Q: What does LDA give for Zn substituting for B (site 1 of 4) in AlGaB4N6 (space group Pm) (1 in 8) (remark: doubtful)?
A: The net spin magnetic moment per cell is 0.414 Bohr magnetons and the largest local spin magnetic moment μ_spin is 0.112 Bohr magnetons.

Task: estimate the GGA-PBE result for the ordered W₀.₅Mo₀.₅GeSi(1 1 0) surface (space group P4mm) (t_film = 9.3 Å).
Answer: surface energy σ 1.92 J/m2

Task: estimate the GGA-PBE result for the ordered Mg₀.₂₅Zn₀.₇₅O(112̄0) surface (space group P3m1) (t_film = 8.2 Å).
Answer: mean NN distance 1.945 Å, separation of the film's two opposite outermost atomic planes 6.631 Å and minimum interatomic distance 1.877 Å

Task: estimate the r²SCAN result for the (11-20) surface of Hf4C3N (space group R-3m) (4.9 Å film).
Answer: calculated energy band gap 0.00 eV

Task: estimate the r²SCAN+D3(BJ)-ATM result for TiSnS2Se2 (space group Pm).
Answer: heat of formation -0.91 eV atom⁻¹

Task: estimate the rSCAN result for a two-dimensional (2D) nanosheet of GeTiO₃ (space group R3̄) (1-layer).
Answer: electron affinity 4.00 eV

Task: estimate the GGA-PBE result for a N_{C} center (site 1 of 4) in ordered Ge₀.₅Si₂Sn₀.₅C₂ (space group P3m1) (site fraction 1/12).
Answer: lattice parameter a 3.303 Å, cell length c 14.12 Å, average nearest-neighbor distance at the 4-coordinate dopant site 2.003 Å and ΔV_atom/V_atom -0.186 %

Q: What does PET-OMat-S (machine-learned potential) give for the ordered TiSi₁.₅Ge₀.₅(1 0 0) surface (space group C2) (t_film = 6.4 Å)?
A: The surface energy σ is 1.68 J/m2.